Simulation summary

* Mg2AgF5 (space group Cmcm): LDA formation energy -2.93 eV per atom
* CaCu2Ga (space group R-3m): MACE-MPA-0 (machine-learned potential) formation energy -0.27 eV per atom
* Nb2Sn3Se10 (space group C2/m): PET-MAD-S 1.6 (machine-learned potential) (remark: doubtful: it includes the strain energy of another functional's geometry) formation energy -0.59 eV per atom
* TiNbGaC (space group P-6m2, no. 187): PET-OMat-S (machine-learned potential) formation energy -0.69 eV per atom
* LaLuO3 (space group P3m1): LDA formation energy -3.73 eV per atom
* HgGeS (space group Cmcm): TM (remark: doubtful: it includes the strain energy of another functional's geometry) formation energy -0.09 eV per atom
* C<sub>2</sub>F<sub>6</sub>O (space group P2<sub>1</sub>/m, no. 11): SevenNet-0 (machine-learned potential) (remark: doubtful: it includes the strain energy of another functional's geometry) formation energy -1.24 eV per atom
* Ni<sub>3</sub>In<sub>2</sub> (space group P-3m1, no. 164): MS2 (remark: doubtful: it includes the strain energy of another functional's geometry) formation energy 0.01 eV per atom
* Zn<sub>4</sub>SnTe<sub>5</sub> (space group Imm2, no. 44): r²SCAN formation energy -0.41 eV per atom
* K<sub>2</sub>MnFeC<sub>6</sub>N<sub>6</sub> (space group Fm-3m, no. 225): PBEsol formation energy -0.13 eV per atom
* CuInCl<sub>4</sub> (space group C2/m, no. 12): PBEsol+D3(BJ) formation energy -0.93 eV per atom
* NbSnS<sub>4</sub> (space group P2/m, no. 10): r2SCAN+D3(BJ) formation energy -0.86 eV per atom
* HgMg<sub>4</sub>S<sub>3</sub>Se<sub>2</sub> (space group Imm2, no. 44): r²SCAN formation energy -1.28 eV per atom
* Pd6AgAl2 (space group Fmmm): PBEsol formation energy -0.54 eV per atom
* Ti<sub>6</sub>In<sub>2</sub>O (space group P-3m1, no. 164), initial space group C2/m: MS0 (remark: doubtful: it includes the strain energy of another functional's geometry) formation energy -0.83 eV per atom
* C<sub>6</sub>H<sub>8</sub>P<sub>2</sub>O<sub>4</sub> (space group P2<sub>1</sub>/c, no. 14): HSE06+D3(BJ) formation energy -0.35 eV per atom
* Fr3CuAg2Bi2 (space group C2/m), C2/m order with 33% unlike pairs: PBEsol formation energy -0.13 eV per atom
* ZrPtS<sub>3</sub>Se (space group Cm, no. 8): r2SCAN+D3(BJ) formation energy -1.06 eV per atom
* Cu<sub>3</sub>In<sub>2</sub> (space group C2/m, no. 12): r²SCAN formation energy 0.06 eV per atom
* Zn<sub>4</sub>PbGeO<sub>8</sub> (space group C2/m, no. 12): SevenNet-l3i5+D3(BJ) (machine-learned potential) formation energy -1.37 eV per atom
* Ba<sub>2</sub>C<sub>2</sub>Br (space group C2/c, no. 15): SG4 (remark: doubtful: it includes the strain energy of another functional's geometry) formation energy -0.66 eV per atom
* CsK<sub>2</sub>Cu<sub>3</sub>C<sub>6</sub> (space group C2/m, no. 12): vdW-DF (remark: doubtful: it includes the strain energy of another functional's geometry) formation energy 0.08 eV per atom
* Ga<sub>4</sub>NP<sub>2</sub>As (space group Pmm2, no. 25): r2SCAN+SOC formation energy -0.35 eV per atom
* SnGe3Se4 (space group R-3m): SevenNet-0 (machine-learned potential) formation energy -0.25 eV per atom